SrPd2Sb2 (P4/nmm), r2SCAN structure by r2SCAN + spin-orbit coupling + Boltzmann transport with a constant mean free path (remark: the same calculation in r2SCAN missed its lab check; so anisotropic that a polycrystal's value can lie far from the mean) => n$_H$(295 K) from the magnitude of the mean Hall coefficient 12.7 ×10²² cm⁻³, μ$_{Hall}$/ℓ (T = 295 K, MFP ℓ in nm) 0.249 cm²/(V s)
Mo$_2$Ni$_6$P$_3$ (Pmmn), r2SCAN-relaxed structure, a < c < b by r2SCAN + Boltzmann transport with a constant mean free path (remark: this method missed its lab check) => n$_H$(295 K) from the magnitude of the mean Hall coefficient 1.14 ×10²² cm⁻³, μ$_{Hall}$/ℓ (T = 295 K, MFP ℓ in nm) 2.50 cm²/(V s)
SrPd3O4 (Pm-3n), r2SCAN structure by r2SCAN + Boltzmann transport with a constant mean free path (remark: this method missed its lab check; it has a gap, or nearly one, in some functional, so may be no metal; the bands' parts of the mean Hall coefficient nearly cancel, so unequal scattering could change even its sign) => n$_H$(295 K) from the magnitude of the mean Hall coefficient 2.59 ×10²² cm⁻³, μ$_{Hall}$/ℓ (T = 295 K, MFP ℓ in nm) 0.218 cm²/(V s)
B1 tantalum(IV) carbide, after r2SCAN structural relaxation by r2SCAN + Boltzmann transport with a constant mean free path (remark: this method missed its lab check) => n$_H$(295 K) from the magnitude of the mean Hall coefficient 6.49 ×10²² cm⁻³, μ$_{Hall}$/ℓ (T = 295 K, MFP ℓ in nm) 1.38 cm²/(V s)
YNiB$_4$ (I4/mmm), after r2SCAN structural relaxation by r2SCAN + spin-orbit coupling + Boltzmann transport with a constant mean free path (remark: the same calculation in r2SCAN missed its lab check) => n$_H$(295 K) from the magnitude of the mean Hall coefficient 1.55 ×10²² cm⁻³, μ$_{Hall}$/ℓ (T = 295 K, MFP ℓ in nm) 1.77 cm²/(V s)
CuBi (Pmma), r2SCAN-optimized geometry with lattice parameters b < a < c by r2SCAN + spin-orbit coupling + Boltzmann transport with a constant mean free path (remark: the same calculation in r2SCAN missed its lab check; without dispersion, so weakly bound layers or chains may lie too far apart; so anisotropic that a polycrystal's value can lie far from the mean) => n$_H$(295 K) from the magnitude of the mean Hall coefficient 1.90 ×10²² cm⁻³, μ$_{Hall}$/ℓ (T = 295 K, MFP ℓ in nm) 1.23 cm²/(V s)
Ca$_7$Ni$_4$Sn$_{13}$ (P4/m), after r2SCAN structural relaxation by PBEsol + Boltzmann transport with a constant mean free path (remark: the same calculation in r2SCAN missed its lab check; so anisotropic that a polycrystal's value can lie far from the mean) => n$_H$(295 K) from the magnitude of the mean Hall coefficient 0.926 ×10²² cm⁻³, μ$_{Hall}$/ℓ (T = 295 K, MFP ℓ in nm) 2.56 cm²/(V s)
orthorhombic tungsten(IV) telluride, r2SCAN-relaxed structure, a < b < c by LAK + Boltzmann transport with a constant mean free path (remark: the same calculation in r2SCAN missed its lab check; without dispersion, so weakly bound layers or chains may lie too far apart; its Fermi surface is small, so slight doping could change this greatly; so anisotropic that a polycrystal's value can lie far from the mean) => n$_H$(295 K) from the magnitude of the mean Hall coefficient 0.131 ×10²² cm⁻³, μ$_{Hall}$/ℓ (T = 295 K, MFP ℓ in nm) 1.90 cm²/(V s)
Ca5Au4 (P21/c), r2SCAN structure, axes c < a < b by PBEsol + Boltzmann transport with a constant mean free path (remark: the same calculation in r2SCAN missed its lab check) => n$_H$(295 K) from the magnitude of the mean Hall coefficient 1.87 ×10²² cm⁻³, μ$_{Hall}$/ℓ (T = 295 K, MFP ℓ in nm) 1.30 cm²/(V s)
K2Ni12As7 (P-6), r2SCAN structure by PBEsol + Boltzmann transport with a constant mean free path (remark: the same calculation in r2SCAN missed its lab check; the mean Hall coefficient's sign depends on the scattering that is assumed; so anisotropic that a polycrystal's value can lie far from the mean) => n$_H$(295 K) from the magnitude of the mean Hall coefficient 3.73 ×10²² cm⁻³, μ$_{Hall}$/ℓ (T = 295 K, MFP ℓ in nm) 0.801 cm²/(V s)
antiperovskite La$_3$AlC, after r2SCAN structural relaxation by PBEsol + Boltzmann transport with a constant mean free path (remark: the same calculation in r2SCAN missed its lab check) => n$_H$(295 K) from the magnitude of the mean Hall coefficient 5.45 ×10²² cm⁻³, μ$_{Hall}$/ℓ (T = 295 K, MFP ℓ in nm) 0.504 cm²/(V s)
ordered Mg$_{0.75}$Cd$_{0.25}$ (P6$_3$/mmc), after r2SCAN structural relaxation by LAK + Boltzmann transport with a constant mean free path (remark: the same calculation in r2SCAN missed its lab check) => n$_H$(295 K) from the magnitude of the mean Hall coefficient 3.83 ×10²² cm⁻³, μ$_{Hall}$/ℓ (T = 295 K, MFP ℓ in nm) 1.13 cm²/(V s)
LaNiGa$_2$ (Cmmm), r2SCAN-relaxed structure, a < c < b by LAK + Boltzmann transport with a constant mean free path (remark: the same calculation in r2SCAN missed its lab check; so anisotropic that a polycrystal's value can lie far from the mean) => n$_H$(295 K) from the magnitude of the mean Hall coefficient 6.96 ×10²² cm⁻³, μ$_{Hall}$/ℓ (T = 295 K, MFP ℓ in nm) 0.640 cm²/(V s)
CaPb (P4/mmm), r2SCAN structure by PBEsol + Boltzmann transport with a constant mean free path (remark: the same calculation in r2SCAN missed its lab check; the lattice has imaginary phonons at 295 K in one or more functionals; the mean Hall coefficient's sign depends on the scattering that is assumed; so anisotropic that a polycrystal's value can lie far from the mean) => n$_H$(295 K) from the magnitude of the mean Hall coefficient 4.19 ×10²² cm⁻³, μ$_{Hall}$/ℓ (T = 295 K, MFP ℓ in nm) 1.03 cm²/(V s)
α-nickel diarsenide, r2SCAN-relaxed structure, a < b < c by LAK + Boltzmann transport with a constant mean free path (remark: the same calculation in r2SCAN missed its lab check) => n$_H$(295 K) from the magnitude of the mean Hall coefficient 4.05 ×10²² cm⁻³, μ$_{Hall}$/ℓ (T = 295 K, MFP ℓ in nm) 0.220 cm²/(V s)
La$_3$PbC (Pm$\bar{3}$m), after r2SCAN structural relaxation by r2SCAN + Boltzmann transport with a constant mean free path (remark: this method missed its lab check) => n$_H$(295 K) from the magnitude of the mean Hall coefficient 0.749 ×10²² cm⁻³, μ$_{Hall}$/ℓ (T = 295 K, MFP ℓ in nm) 3.34 cm²/(V s)
LaRhSn (P$\bar{6}$2m), after r2SCAN structural relaxation by r2SCAN + spin-orbit coupling + Boltzmann transport with a constant mean free path (remark: the same calculation in r2SCAN missed its lab check) => n$_H$(295 K) from the magnitude of the mean Hall coefficient 4.19 ×10²² cm⁻³, μ$_{Hall}$/ℓ (T = 295 K, MFP ℓ in nm) 0.704 cm²/(V s)
YRh$_3$Si$_2$ (P6/mmm), after r2SCAN structural relaxation by r2SCAN + Boltzmann transport with a constant mean free path (remark: this method missed its lab check; so anisotropic that a polycrystal's value can lie far from the mean) => n$_H$(295 K) from the magnitude of the mean Hall coefficient 1.73 ×10²² cm⁻³, μ$_{Hall}$/ℓ (T = 295 K, MFP ℓ in nm) 2.15 cm²/(V s)
MgNi6Si6 (P6/mmm), r2SCAN structure by HSE06 + Boltzmann transport with a constant mean free path (remark: the same calculation in r2SCAN missed its lab check; so anisotropic that a polycrystal's value can lie far from the mean) => n$_H$(295 K) from the magnitude of the mean Hall coefficient 2.09 ×10²² cm⁻³, μ$_{Hall}$/ℓ (T = 295 K, MFP ℓ in nm) 2.01 cm²/(V s)
L12 LuPd$_3$, after r2SCAN structural relaxation by r2SCAN + spin-orbit coupling + Boltzmann transport with a constant mean free path (remark: the same calculation in r2SCAN missed its lab check) => n$_H$(295 K) from the magnitude of the mean Hall coefficient 2.20 ×10²² cm⁻³, μ$_{Hall}$/ℓ (T = 295 K, MFP ℓ in nm) 2.10 cm²/(V s)
Pd$_5$AlI$_2$ (I4/mmm), after r2SCAN structural relaxation by r2SCAN + Boltzmann transport with a constant mean free path (remark: this method missed its lab check; without dispersion, so weakly bound layers or chains may lie too far apart; so anisotropic that a polycrystal's value can lie far from the mean) => n$_H$(295 K) from the magnitude of the mean Hall coefficient 1.71 ×10²² cm⁻³, μ$_{Hall}$/ℓ (T = 295 K, MFP ℓ in nm) 0.861 cm²/(V s)
Nb4CoSi (P4/mcc), r2SCAN structure by LAK + Boltzmann transport with a constant mean free path (remark: the same calculation in r2SCAN missed its lab check) => n$_H$(295 K) from the magnitude of the mean Hall coefficient 3.41 ×10²² cm⁻³, μ$_{Hall}$/ℓ (T = 295 K, MFP ℓ in nm) 1.06 cm²/(V s)
Ni$_8$Bi$_8$SI (P4), after r2SCAN structural relaxation by LAK + Boltzmann transport with a constant mean free path (remark: the same calculation in r2SCAN missed its lab check; so anisotropic that a polycrystal's value can lie far from the mean) => n$_H$(295 K) from the magnitude of the mean Hall coefficient 1.29 ×10²² cm⁻³, μ$_{Hall}$/ℓ (T = 295 K, MFP ℓ in nm) 1.69 cm²/(V s)
Zr2Ir (I4/mcm), r2SCAN structure by r2SCAN + spin-orbit coupling + Boltzmann transport with a constant mean free path (remark: the same calculation in r2SCAN missed its lab check; the lattice has imaginary phonons at 295 K in one or more functionals; the mean Hall coefficient's sign depends on the scattering that is assumed) => n$_H$(295 K) from the magnitude of the mean Hall coefficient 4.46 ×10²² cm⁻³, μ$_{Hall}$/ℓ (T = 295 K, MFP ℓ in nm) 0.914 cm²/(V s)
NaGe$_6$As$_6$ (C2/m), structure optimized with r2SCAN, axes chosen so that a > c > b by r2SCAN + Boltzmann transport with a constant mean free path (remark: this method missed its lab check; so anisotropic that a polycrystal's value can lie far from the mean) => n$_H$(295 K) from the magnitude of the mean Hall coefficient 0.593 ×10²² cm⁻³, μ$_{Hall}$/ℓ (T = 295 K, MFP ℓ in nm) 2.84 cm²/(V s)
LaRh$_2$P$_2$ (P4/nmm), after r2SCAN structural relaxation by PBEsol + Boltzmann transport with a constant mean free path (remark: the same calculation in r2SCAN missed its lab check; so anisotropic that a polycrystal's value can lie far from the mean) => n$_H$(295 K) from the magnitude of the mean Hall coefficient 1.10 ×10²² cm⁻³, μ$_{Hall}$/ℓ (T = 295 K, MFP ℓ in nm) 3.03 cm²/(V s)
MnP-type PdSn, r2SCAN-optimized geometry with lattice parameters b < a < c by r2SCAN + Boltzmann transport with a constant mean free path (remark: this method missed its lab check) => n$_H$(295 K) from the magnitude of the mean Hall coefficient 4.10 ×10²² cm⁻³, μ$_{Hall}$/ℓ (T = 295 K, MFP ℓ in nm) 0.907 cm²/(V s)
TiOsSi (Ima2), r2SCAN-optimized geometry with lattice parameters c < a < b by r2SCAN + spin-orbit coupling + Boltzmann transport with a constant mean free path (remark: the same calculation in r2SCAN missed its lab check; so anisotropic that a polycrystal's value can lie far from the mean) => n$_H$(295 K) from the magnitude of the mean Hall coefficient 2.65 ×10²² cm⁻³, μ$_{Hall}$/ℓ (T = 295 K, MFP ℓ in nm) 0.615 cm²/(V s)
PdSe (P42/m), r2SCAN structure by r2SCAN + spin-orbit coupling + Boltzmann transport with a constant mean free path (remark: the same calculation in r2SCAN missed its lab check; its Fermi surface is small, so slight doping could change this greatly; it has a gap, or nearly one, in some functional, so may be no metal) => n$_H$(295 K) from the magnitude of the mean Hall coefficient 0.221 ×10²² cm⁻³, μ$_{Hall}$/ℓ (T = 295 K, MFP ℓ in nm) 0.620 cm²/(V s)
LiNi2Sn (Fm-3m), r2SCAN structure by r2SCAN + spin-orbit coupling + Boltzmann transport with a constant mean free path (remark: the same calculation in r2SCAN missed its lab check; the lattice has imaginary phonons at 295 K in one or more functionals) => n$_H$(295 K) from the magnitude of the mean Hall coefficient 68.7 ×10²² cm⁻³, μ$_{Hall}$/ℓ (T = 295 K, MFP ℓ in nm) 0.123 cm²/(V s)
NaTl-type LiGa, after r2SCAN structural relaxation by LAK + Boltzmann transport with a constant mean free path (remark: the same calculation in r2SCAN missed its lab check; may not be converged) => n$_H$(295 K) from the magnitude of the mean Hall coefficient 0.781 ×10²² cm⁻³, μ$_{Hall}$/ℓ (T = 295 K, MFP ℓ in nm) 1.24 cm²/(V s)
dicopper antimonide (P4/nmm), after r2SCAN structural relaxation by LAK + Boltzmann transport with a constant mean free path (remark: the same calculation in r2SCAN missed its lab check) => n$_H$(295 K) from the magnitude of the mean Hall coefficient 4.59 ×10²² cm⁻³, μ$_{Hall}$/ℓ (T = 295 K, MFP ℓ in nm) 1.15 cm²/(V s)